Calculated properties

Formula	Space group	System	Theory	Remark	Result
CNH2 adsorbed on the (010) surface of ScSi with mixed Sc/Si termination (lattice parameters c < a < b)	-	-	optB88-vdW//rev-vdW-DF2	the same calculation in rev-vdW-DF2 missed its lab check; the program warned about an electronic state	formation energy w.r.t. CH4(g) + NH3(g) + H2(g) 1.66 eV
Si1 Ti1	No. 62	C dopant on a Si site	RPBE	not checked against measurements	ΔEf relative to the most stable C site (Ti-rich limit set by E_f = 0 for a native defect) 0.00 eV; ΔEf relative to the most stable C site (Si-rich limit set by E_f = 0 for a native defect) 1.60 eV; relative formation energy of C (most stable site = 0) at chemical potentials midway between the two limits 0.00 eV
amorphous In-Ga-Zn oxide (In:Ga:Zn = 5:1:6)	-	In atom (bonded to 5 O; 4.00 Å from the defect) at an O vacancy holding one H (charge -1; as H on metal; the missing O was bonded to 1 In, 1 Ga and 1 Zn; nearest metals Ga at 1.8 Å, Zn at 2.1 Å, In at 2.7 Å, In at 3.0 Å and Zn at 3.0 Å)	HSE06 on r2SCAN geometries	such values missed their lab check, which had only other elements; a learned potential made the glass; it may ionize in a larger cell; metals trap two of the electrons, and in HSE06 such forms are almost never as stable as charge +1; includes a lasting rearrangement of the glass	¹¹⁵In nuclear quadrupole coupling constant (C_Q) 314 MHz
oxygen-deficient ferroelectric o-phase HfO2 (Pca2_1), uncompensated, O-site vacancy fraction 3.12%	-	(111) film at -2% biaxial strain, Hf32O62 cell, uniform polarization reversal with the polar and spacer layers swapping roles	r2SCAN+rVV10	not checked against measurements	polarization switching barrier 69.4 meV per formula unit; reaction energy of polarization switching, E_final − E_initial, without dopant rearrangement 13.0 meV per formula unit; spontaneous polarization Ps (half the switched charge along c) 59.0 μC cm⁻²; out-of-plane spontaneous polarisation 35.3 μC cm⁻²
one nickel atom adsorbed on a 1T-phase HfS2 monolayer	-	-	r2SCAN+rVV10	-	shortest adatom–S bond length at the saddle point of the hop with the lowest activation energy 2.08 Å; adatom z coordinate at the saddle point of the easiest hop, with the clean surface's topmost atom at z = 0 0.66 Å; q_Bader(TS), lowest-barrier hop 0.25 e; magnitude of the adatom's Hirshfeld spin moment at the transition state of the lowest-barrier hop 0.00 μB
free pair of neutral vanadium and indium atoms	-	lowest electronic state found, relative to the separate atoms	scalar-relativistic MP2	not checked against measurements	energy relative to the separated atoms at R = 0.3 Å 7404.8 eV; energy relative to the separated atoms at R = 0.35 Å 4984.8 eV; energy relative to the separated atoms at R = 0.4 Å 3487.3 eV; energy relative to the separated atoms at R = 0.45 Å 2519.6 eV; energy relative to the separated atoms at R = 0.5 Å 1871.3 eV; energy relative to the separated atoms at R = 0.6 Å 1036.4 eV
4H-SiC (P63mc) doped with nitrogen to 1.3×10²¹ cm⁻³ (2.78% of the silicon sites)	-	periodic array of neutral dopants, site beside 4 C (quasi-cubic), at the undoped r2SCAN lattice, site symmetry m, no spin-orbit coupling	HSE06 on r2SCAN geometries	not checked against measurements; another form is close in energy, and other methods may prefer it	doping-induced shift of the lowest level of the split conduction band edge (minority spin) -0.326 eV; spectral weight of the lowest minority-spin CBM-derived level 34 %; shift of the second-lowest minority-spin CBM-derived level upon doping 0.048 eV; spectral weight of the next-to-lowest minority-spin level formed by the splitting of the bottom of the conduction band 27 %; shift on doping of the third-lowest level into which the conduction band edge splits (minority spin) 0.316 eV; spectral weight of the third-lowest level into which the conduction band edge splits (minority spin) 38 %
gas-phase reaction SiH2(NEt2)2 → SiH2(NEt2) + NEt2	-	-	a collision-limit estimate on CCSD(T)//PBE0-D3(BJ)	not checked against measurements	upper-bound log10 k(p→∞) at 200 °C, with k in s⁻¹ -22.2; upper-bound log10 k(p→∞) at 300 °C, with k in s⁻¹ -14.7; upper-bound log10 k(p→∞) at 400 °C, with k in s⁻¹ -9.4